Computed values

formula; symmetry; theory; remark; result
MnF₃; P4₂/mnm; r²SCAN+U; -; "electron effective mass m_n* (density of states) 27 m_0; N_c at 300 K 3.5e+21 per cm³; spacing of the two lowest conduction bands in the spin channel of the CBM 0.00 eV; effective mass (holes) 2.0 m_0; DOS effective mass m*_DOS (holes) 3.3 m_0; VB effective density of states at 300 K 1.5e+20 per cm³"
La₈PtGa₂; C2/m; DFT-r2SCAN; -; compression modulus 40 GPa
Gd2SnS5; Pbam; DFT-r2SCAN; -; "C11 125 GPa; C12 44.3 GPa; C13 46.9 GPa; C22 147 GPa; C23 64.5 GPa; C33 161 GPa"
Ba₃Sr₃Sb₂P₄; P-62m; DFT-HSE06; -; "theoretical direct band gap 1.36 eV; theoretical band gap including spin-orbit coupling 0.83 eV; theoretical SOC-corrected minimum direct gap 1.34 eV"
KCrP₂Se₂S₅; C2; r²SCAN+rVV10 shifted to the HSE06 gap; -; "refractive index n (λ → ∞) 2.39; electronic dielectric constant 5.69; refractive index at 589 nm 2.55; long-wavelength birefringence 0.162; birefringence value (Δn) at λ = 589 nm 0.221; Abbe value 9.2"
YPdBC; P4/nmm; DFT-r2SCAN; -; "unscreened Drude plasma energy 3.97 eV; lowest plasmon energy ħω_pl 13.57 eV; total solar absorptance of an opaque surface 55 %; visible light transmittance of a 10 nm film 30 %; width of the photon-energy range with hyperbolic dispersion 0.00 eV; mean interband ε″ (800–2500 nm) 9.8"
Mg₂SnN; P6₃/mmc; DFT-r2SCAN; -; "N_5s(E_F) of Sn in states/(eV·Sn atom) 0.060; N_5p(E_F) of Sn in states/(eV·Sn atom) 0.69; N_2p(E_F) of N in states/(eV·N atom) 0.095"
HfPdAu₆; C2/m; DFT-r2SCAN; -; "average Bader volume of Hf 12.5 Å^3; average Bader volume of Pd 15.9 Å^3; average Bader volume of Au 18.5 Å^3"
La₂IrAl₃; P6₃/mmc; DFT-r2SCAN; -; "electric field gradient V_zz at La 8.53 ×10²¹ V/m²; η_Q(La) 0.00; abs(C_Q) for La 42.5 MHz; La NQR frequency ν_NQR (highest line) 9.10 MHz; electric field gradient V_zz at Al -2.16 ×10²¹ V/m²; η_Q(Al) 0.26"
AgClO₄·H₂O; Pbca; r²SCAN+rVV10; -; theoretical direct band gap 3.42 eV
PdZrF₆; R-3; DFT-r2SCAN; -; "electron effective mass m_n* (density of states) 25 m_0; N_c at 300 K 3e+21 per cm³; spacing of the two lowest conduction bands in the spin channel of the CBM 0.01 eV; effective mass (holes) 13 m_0; DOS effective mass m*_DOS (holes) 14 m_0; VB effective density of states at 300 K 1.3e+21 per cm³"
TaNi₂B₂; Cmc2₁; DFT-r2SCAN; -; "CIE 1976 lightness 77; color coordinate a* 2; CIELAB b* (+ yellow, − blue) 4; CIE 1976 a,b chroma 5"
double perovskite LiLa₂IrO₆; -; DFT-r2SCAN; -; "electric field gradient V_zz at Li 0.06 ×10²¹ V/m²; η_Q(Li) 0.53; abs(C_Q) for Li 0.058 MHz; Li NQR frequency ν_NQR (highest line) 0.030 MHz; electric field gradient V_zz at La -9.96 ×10²¹ V/m²; η_Q(La) 0.44"
Au₂In₂Sn; Cmcm; DFT-r2SCAN; -; "mean atoms-in-molecules (AIM) charge on Au -0.90 e; mean atoms-in-molecules (AIM) charge on In 0.62 e; mean atoms-in-molecules (AIM) charge on Sn 0.55 e"
BaRhSb; P2₁3; r²SCAN+rVV10; metallic, and in good metals electrons carry most of the heat; "K/μ 3.35; longitudinal elastic wave velocity (v_l) 3.60 km s⁻¹; transverse wave speed c_T 1.66 km s⁻¹; Debye velocity 1.87 km s⁻¹; Debye characteristic temperature 182 K; minimum lattice thermal conductivity 0.41 W/m-K"
Mg3Zn13; Amm2; DFT-r2SCAN; -; "optical dielectric constant (real part, 633 nm) -34; imaginary part of the dielectric function at 633 nm 10"
Ti3Co2Rh; P4/mmm; DFT-r2SCAN; -; mean interband ε″ (800–2500 nm) 29
Y₂Rh₃PtSi₄; P-4m2; DFT-r2SCAN; -; "mean atoms-in-molecules (AIM) charge on Y 1.79 e; mean atoms-in-molecules (AIM) charge on Rh -1.44 e; mean atoms-in-molecules (AIM) charge on Pt -1.45 e; mean atoms-in-molecules (AIM) charge on Si 0.55 e"
Hf4CoPd; P4/mcc; DFT-r2SCAN; -; density of states at the Fermi level with spin-orbit coupling 0.93 per eV per atom
La3B2N5; P21/c; DFT-HSE06; -; "theoretical direct band gap 2.09 eV; theoretical band gap including spin-orbit coupling 2.01 eV"
C₁₃H₁₃CuN₃O₃; P2₁; r²SCAN+rVV10; -; formation energy -0.16 eV atom⁻¹
K₂GaB₅O₁₀·4H₂O; C222₁; DFT-r2SCAN; -; "average Bader volume of K 20.4 Å^3; average Bader volume of Ga 8.6 Å^3; average Bader volume of H 2.4 Å^3; average Bader volume of B 1.6 Å^3; average Bader volume of O 17.7 Å^3"
CuInSiSe4; I-4; r²SCAN+rVV10; -; compression modulus 42 GPa
SrSnSb₂; I4/mcm; r²SCAN+rVV10; -; g(E_F) 0.14 per eV per atom